formula; space group; system; method; remark; result
surface reaction cyclo[CCCH(O)CHCHCH](a) → CHCHCHCCCHO(a) on the Ru(10-11) facet; -; -; r²SCAN+rVV10//rev-vdW-DF2; the same calculation in rev-vdW-DF2 missed its lab check; transition-state energy relative to the adsorbed reactant 0.71 eV
amorphous SiO2 with 4.1 OH/nm²; -; "reaction O-[C4H12NSi]* + HfI4 → O-HfI3* + [C4H12NSi]I at a full inhibitor layer of bis(dimethylamino)dimethylsilane (bound by SiMe2(NMe2)2 + H* → SiC4H12N* + C2H7N; 2.1 per nm²), less one molecule per cell,, 1.45 nm² cell, gas at 10 Pa"; transition-state theory on ωB97M-V//r²SCAN+rVV10; "not checked against measurements; one patch of a glass that a learned potential made; the reference layer relaxed to a lower form; the slab has a lower form; with estimated vibrations"; "base-10 logarithm of the per-site net rate in s⁻¹ at 150 °C, assuming no competing reactions -8.3; base-10 logarithm of the per-site net rate in s⁻¹ at 250 °C, assuming no competing reactions -6.5; base-10 logarithm of the per-site net rate in s⁻¹ at 350 °C, assuming no competing reactions -5.7"
Si(111) with an on-top H monolayer (one per top Si) in which Cl replaces H at an areal density of 0.9 nm⁻²; -; recoil ejection of SiCl from the surface, kick along the outward normal to the group SiCl as a whole, which has 3 Si-Si bonds to the surface and whose Si lies 2.09 Å below the highest atom, 1.15 nm² cell at 0 K, one trajectory after a recoil of 9.622 eV; r²SCAN molecular dynamics; -; restoring force on SiCl at 126.26 fs 0.22 eV/Å
zinc-blende GaAs; F-43m; N on As's site next to a vacancy of Ga, charge -2, spin 1/2, about C1 symmetry, nucleus: As with 4 Ga at 2.45 to 2.50 Å, 4.16 Å from the atom with the most spin; HSE06 hybrid DFT; "the isotropic part lacks core polarization; in a test radical the isotropic part was over 25% off the all-electron value"; "⁷⁵As isotropic hyperfine coupling constant a_iso 23.8 MHz; ⁷⁵As dipolar hyperfine coupling A_dip (A∥ = A_iso + 2A_dip) 16.7 MHz"
dissociation of adsorbed IrH(CO)3 into adsorbed Ir(CO)3 and H on Ir(111); -; -; harmonic transition-state theory on optB88-vdW//rev-vdW-DF2; the same calculation in rev-vdW-DF2 missed its lab check on barriers; "base-10 logarithm of the forward reaction rate constant in s⁻¹ at 200 °C 12.3; base-10 logarithm of the forward reaction rate constant in s⁻¹ at 300 °C 12.5; base-10 logarithm of the forward reaction rate constant in s⁻¹ at 400 °C 12.6; log10 of the reverse rate coefficient in s⁻¹ per surface site at 300 °C, for unit coverages of the reacting species 10.6"
CH3C(C)CH on Si-terminated Mo5Si3(110); -; -; rev-vdW-DF2; -; "net adsorbate charge (Bader partitioning of the electron density) -1.94 e; work function change upon adsorption at one adsorbate per 1.01 nm² -0.54 eV; upper end of the adsorbate's harmonic vibrational spectrum 3025 1/cm"
Sr2TiO4 in the Ruddlesden-Popper structure with 2 substitutional Zr on the Ti sublattice per 4-formula-unit cell; -; lowest arrangement found, stress-free, space group P21/c; r²SCAN+rVV10; not checked against measurements; max. O displacement from ideal site 0.24 Å
the gas-phase dissociative electron attachment e⁻ + AlCl(OH2) → Al(OH2)⁻ (rearranged) + Cl; -; -; ωB97M-V//ωB97X-D3(BJ); not checked against measurements; thermochemical reaction threshold ΔE(0 K) 2.50 eV
Si–N bond cleavage in Si(OH)3-N(CH3)2 (a cluster model of SiCN) by HF in aqueous solution; -; 3 further explicit waters, etchant at 1 mol/L, associative path; ωB97M-V/SMD//B3LYP-D4; "this method missed its lab check; the change with temperature is unreliable; ωB97M-V's Si-N barriers are far below those from measured etch rates"; "maximum Gibbs energy rise from the reactants or any minimum to a later transition state at 80 °C 17.6 kJ mol⁻¹; per-bond log10 TST rate (rate in s⁻¹) for 1 M etchant at T = 80 °C 10.3"
molybdenum; Im-3m; in biaxial tension in (111), equal strains in the plane, free along its normal; DFT (PBEsol); past the first instability in r2SCAN; "average in-plane true stress at 18% biaxial strain 40.4 GPa; average in-plane true stress at 20% biaxial strain 40.6 GPa; average in-plane true stress at 22% biaxial strain 40.6 GPa; average in-plane true stress at 24% biaxial strain 40.0 GPa; average in-plane true stress at 26% biaxial strain 39.2 GPa"
AlCu3; Pmmn; (011) top surface, current in that plane and perpendicular to [100], single crystal with fully diffuse surfaces, with the a axis shorter than b; r²SCAN + a Boltzmann size-effect model; "not checked against measurements; its bulk resistivity comes from a calculation that missed its lab check"; "ρ_film (5 nm, 295 K) 13.9 μΩ·cm; ρ_film (10 nm, 295 K) 9.61 μΩ·cm; ρ_film (20 nm, 295 K) 7.30 μΩ·cm"
Ce(OH)(H2O)7²⁺ (aq); -; dodecahedral, doublet; B3LYP-D4/C-PCM with no outer waters; -; maximum harmonic frequency ω_max 3869 1/cm
amorphous In2O3 (a-In2O3); -; O atom (bonded to 4 In at 2.07 to 2.33 Å), defect-free, quenched sample 4; LAK on r²SCAN geometries; "such values missed their lab check; a learned potential made the glass"; ¹⁷O quadrupolar coupling constant C_Q 1.36 MHz
rutile phase of TiO2; -; (110) film strained 50% of the way to the lattice of RuO2, space group Cmm2, the ideal rutile cell's axes a ≤ b; PBEsol on r²SCAN+rVV10 geometries; not checked against measurements; "average Born effective charge of Ti along the a axis 6.43 e; average Born dynamical charge of Ti along b 6.43 e; average c-axis Born charge of titanium 7.43 e; average Born effective charge of O along the a axis -3.22 e; average Born dynamical charge of O along b -3.22 e; average c-axis Born charge of oxygen -3.71 e"
12.5 cat.% Ce-doped tetragonal HfO2 (P42/nmc), dopants filling adjacent cation planes in turn normal to the polar-phase b axis; -; stress-free, Hf28Ce4O64 cell; r²SCAN+rVV10; -; "mean Z* of Ce 5.33 e; mean Z* of Hf 5.34 e; mean Z* of O -2.67 e"
a shorted capacitor of polar (Pca21) Hf0.5Zr0.5O2 (001) between RuAl(110) electrodes; -; 8 cation planes thick, ordered alloy, CsCl-type RuAl strained to fit the film, abrupt single-domain model, polarization counted from cubic fluorite, polarized from bottom to top, with one O moved from the film's outermost layer into the electrode at the top interface, one per 79 Å², neutral cell; r²SCAN+rVV10; not checked against measurements; "distance from the moved O to the nearest O (after relaxation) 2.76 Å; distance from the moved O to the nearest Al (after relaxation) 1.81 Å"
aqueous oxidation of the Si-Si bond of SiH(OSiH3)(SiH3)-SiH3 (a cluster model of silicon's native oxide) by H2O2; -; 3 further explicit waters, etchant at 1 mol/L, multistep oxidation; B3LYP-D4/C-PCM; this method missed its lab check; Gibbs free energy increase at 25 °C between the two points that define the ωB97M-V barrier 97.4 kJ mol⁻¹
amorphous In-Ga-Zn-O (In:Ga:Zn = 3:1:2); -; "O atom (bonded to 1 In, 1 Ga and 2 Zn; 3.90 Å from the defect) at an O vacancy holding one H (charge +1; as H on metal; the missing O was bonded to 2 In, 1 Ga and 1 Zn; nearest metals Zn at 1.8 Å, In at 2.0 Å, In at 2.1 Å, Ga at 2.8 Å and Ga at 3.5 Å)"; LAK on r²SCAN geometries; "such values missed their lab check; a learned potential made the glass"; ¹⁷O quadrupolar coupling constant C_Q -2.45 MHz
gas-phase reaction B(NEt2)3 + H2S → B(NEt2)2(SH) + HNEt2; -; -; transition-state theory on ωB97M(2)//PBE0-D3(BJ); "not checked against measurements; the barrier from the reactants' complex may be much higher"; "log10 of the rate per molecule in s⁻¹ at a co-reactant partial pressure of 100 Pa and 200 °C -6.3; log10 of the rate per molecule in s⁻¹ at a co-reactant partial pressure of 100 Pa and 300 °C -4.7; log10 of the rate per molecule in s⁻¹ at a co-reactant partial pressure of 100 Pa and 400 °C -3.6"
NO3⁻ formation from gaseous HNO3 by electron-induced ion-pair dissociation with loss of H⁺; -; parent molecule: nitric acid; PBE0-D3(BJ)//ωB97X-D3(BJ); not checked against measurements; thermochemical reaction threshold ΔE(0 K) 14.01 eV
β-Si3N4(0001) termination carrying 6.0 NH2 + 6.0 NH per nm²; -; "C atom (bonded to 3 H and C; one of 2 alike) of intact adsorbed ZnEt2, coverage 0.67 per nm²"; r²SCAN+rVV10; -; "min. C-H bond distance 1.09 Å; largest bonded C–H distance 1.10 Å; carbon–carbon bond length 1.54 Å; height along the surface normal, measured from the adsorbate-free slab's topmost heavy atom 3.0 Å"
Al2O3/In0.5Ga0.5As(001) stack (cation-terminated substrate); -; "O atom (bonded to 3 Al at 1.73 to 1.82 Å; 4.6 Å from the defect's centre; 4.2 Å into the amorphous Al2O3 from the interface) at an O vacancy (charge 0; 3.3 Å into the amorphous Al2O3 from the interface) in a stack"; r²SCAN ΔSCF on HSE06 geometries; "atoms' shifts narrowly missed their lab check; one small model of the interface; the alloy is an ordered stand-in"; O 1s chemical shift relative to the same atom in the absence of the defect -0.07 eV
Nb4N3; I4/mmm; Ru on Nb's site, the lowest of the inequivalent sites, rich limits set by the pure elements or spontaneous vacancies, ignoring other compounds; PBEsol on r²SCAN geometries; not checked against measurements; "heat of solution of bulk ruthenium at the Nb-rich limit 2.32 eV; heat of solution of bulk ruthenium at the N-rich limit 0.28 eV"
TiN(111) with a full monolayer of O at the next-layer N lattice sites and 1/3 ML H bonded to O; -; reaction O-H* + AlMe2(OiPr) → O-AlMe(OiPr)* + CH4 (AlMe2(OiPr) = isopropoxodimethylaluminium), 0.93 nm² cell; RPBE//r²SCAN+rVV10; not checked against measurements; ΔE_r for non-interacting reactants going to non-interacting products -1.78 eV
wurtzite GaN containing 16.7 at.% yttrium relative to total cations; -; (0001) film at -3% biaxial strain, one quasi-random Ga40Y8N48 cell; r²SCAN+rVV10; -; "mean Bader charge on Ga atoms 1.65 e; mean Bader charge on Y atoms 1.98 e; mean Bader charge on N atoms -1.70 e"
silicon carbide; P6_3mc; one C atom replacing one Si atom at the (5,3)-type triple Shockley SF on (0001), 4H polytype, Zhdanov numbers counted towards the Si face, charge 0, relative to its cubic site in the bulk; PBEsol on rescaled r²SCAN geometries (VASP); not checked against measurements; "relative defect energy ΔE at a cubic (k) site 0.9 Å from the fault mid-plane towards the anion-polar face 0.023 eV; site energy at 1.6 Å from the fault center toward the cation face (hexagonal stacking) 0.043 eV; segregation energy in a cubic-stacked layer 4.1 Å from the fault centre towards the cation face -0.010 eV"
the gas-phase ion-pair formation e⁻ + SnCl3(O2CH) → SnCl2(O2CH)⁺ + Cl⁻ + e⁻; -; -; B2GP-PLYP-D3(BJ)//ωB97X-D3(BJ); not checked against measurements; thermochemical reaction threshold ΔE(0 K) 7.88 eV
the gas-phase reaction B(nPr)3 → BH(nPr)2 + propene; -; -; transition-state theory on PBE0-D3(BJ)//ωB97M-V; "not checked against measurements; the saddle lies below the separated products"; "log10 k_uni (s⁻¹) in the high-pressure limit at 200 °C -0.5; log10 k_uni (s⁻¹) in the high-pressure limit at 300 °C 1.9; log10 k_uni (s⁻¹) in the high-pressure limit at 400 °C 3.5"
an adlayer of SiCl on Si-terminated TaSi2(10-12); -; 1.53 nm² cell; r²SCAN+rVV10//rev-vdW-DF2; not checked against measurements; "adlayer energy of formation normalized per adsorbate, 0.7 adsorbates per nm², reference gases SiH4, HCl and H2 -1.60 eV; adlayer energy of formation normalized per adsorbate, 2.6 adsorbates per nm², reference gases SiH4, HCl and H2 -1.65 eV; adlayer energy of formation normalized per adsorbate, 3.9 adsorbates per nm², reference gases SiH4, HCl and H2 -1.64 eV; adlayer energy of formation normalized per adsorbate, 7.9 adsorbates per nm², reference gases SiH4, HCl and H2 -1.35 eV; adlayer energy of formation normalized per adsorbate, 8.5 adsorbates per nm², reference gases SiH4, HCl and H2 -1.27 eV; adlayer energy of formation normalized per adsorbate, 11.8 adsorbates per nm², reference gases SiH4, HCl and H2 -0.81 eV"
zinc selenide; F-43m; 30-degree Shockley partial, Burgers vector 1/6⟨112⟩, line along ⟨110⟩, glide plane (111), core structure: glide set, unreconstructed, dipole array with cores 19 Å apart; HSE06 on r²SCAN geometries; this method missed its lab check; "highest occupied level relative to the bulk VBM, over both cores (bulk band gap 2.42 eV) 0.80 eV; E_LUMO − E_VBM(bulk), lowest over both cores (bulk E_g = 2.42 eV) 2.31 eV"
bare TiN(100) vs. a-SiO2, σ(OH) = 4.1 nm⁻²; -; "initial uptake of bis(cyclopentadienyl)dihydridomolybdenum after the inhibitor bis(dimethylamino)dimethylsilane (100 Pa; a layer with a one-molecule gap in each cell wherever it stays), precursor at 10 Pa"; transition-state theory on optB88-vdW//r²SCAN+rVV10 (no better than guessing on published processes); "r2SCAN+rVV10 missed its lab check on sticking probabilities; first steps on ideal surfaces, not a film's selectivity; one patch of a glass that a learned potential made; the slab has a lower form; this approach missed its lab check on selectivity; uptake on SiO2 is rough; uptake on TiN(100) may be too high"; "log₁₀(r(TiN(100))/r(SiO2)), T = 150 °C 23.5; log₁₀(r(TiN(100))/r(SiO2)), T = 250 °C 19.8; log₁₀(r(TiN(100))/r(SiO2)), T = 350 °C 17.1"
InGaZnO4 (amorphous, low density, 4.75 g/cm³); -; "O atom (bonded to 1 In and 2 Ga; 3.10 Å from the defect) at interstitial H (charge +1; as a hydroxyl; nearest metals Ga at 2.4 Å, In at 2.7 Å, Ga at 3.3 Å, Zn at 3.5 Å and Ga at 3.7 Å)"; HSE06 on r²SCAN geometries; "such values missed their lab check; a learned potential made the glass"; ¹⁷O quadrupolar coupling constant C_Q 3.94 MHz